formula, system, functional, minimum Gd–As interatomic distance in charge state 0 [Å], "off-center distance of the Gd dopant, charge state 0 [Å]"
CuAu-ordered AlAs2Ga, "Ga-site Gd, chemically ordered alloy", DD-RSH-CAM, 2.75, 0.06